harmonic transition-state theory on rev-vdW-DF2 run on H-transfer step from adsorbed CH2CHCO to the Ru(0001) surface, CH2CHCO* → CHCHCO* + H* (remark: this method missed its lab check on barriers) finished: decadic logarithm of the forward rate coefficient in s⁻¹ at 200 °C = 11.9, decadic logarithm of the forward rate coefficient in s⁻¹ at 300 °C = 12.1, decadic logarithm of the forward rate coefficient in s⁻¹ at 400 °C = 12.3, log10 of the backward rate constant in site⁻¹ s⁻¹ at 300 °C and unit coverages = 8.0
harmonic transition-state theory on rev-vdW-DF2 run on H-transfer step from adsorbed CHCHCHC to the Mo(110) surface, CHCHCHC* → CCHCHC* + H* (remark: this method missed its lab check on barriers) finished: decadic logarithm of the forward rate coefficient in s⁻¹ at 200 °C = 7.4, decadic logarithm of the forward rate coefficient in s⁻¹ at 300 °C = 8.5, decadic logarithm of the forward rate coefficient in s⁻¹ at 400 °C = 9.2, log10 of the backward rate constant in site⁻¹ s⁻¹ at 300 °C and unit coverages = 4.9